DFT-r2SCAN predicts that Re3UC(111) (space group No. 221) has a surface formation energy of 2.65 J m⁻². DFT-PBEsol predicts that AlNb12SiSb2(110) (space group No. 202) has a surface formation energy of 2.24 J m⁻². DFT-PBEsol gives Tc3ScC(211) (space group No. 221) a surface formation energy of 2.61 J m⁻². DFT-r2SCAN gives NiWB2(111) (space group No. 51) (non-spin-polarized) a surface formation energy of 2.36 J m⁻². DFT-r2SCAN predicts that SnNb6Sb(221) (space group No. 200) has a surface formation energy of 2.11 J m⁻². DFT-r2SCAN predicts that SnP3(0001) (space group No. 166) has a surface formation energy of 0.19 J m⁻². DFT-PBEsol gives Tc3UC(100) (space group No. 221) a surface formation energy of 2.66 J m⁻². DFT-r2SCAN predicts that the (110) surface of ZrCu2Cd (space group Fm-3m) has a surface formation energy of 1.68 J m⁻². DFT-r2SCAN predicts that body-centered cubic Nb(310) has a surface formation energy of 2.42 J m⁻². Experiment gives Nb (Im-3m) a mean surface energy of 2.1 J/m² (high temperature, printed temperature unit doubtful). DFT-PBEsol gives Cu2Pd5Pr(114) (space group No. 139) a surface formation energy of 1.48 J m⁻². DFT-r2SCAN gives zinc-blende BePo(110) (space group No. 216) a surface formation energy of 0.35 J m⁻². DFT-r2SCAN predicts that alpha-BeH2(110) (space group No. 72) has a surface formation energy of 0.19 J m⁻². DFT-PBEsol gives the (331) surface of Nb12AlGe2Te (space group Fm-3) a surface formation energy of 2.13 J m⁻².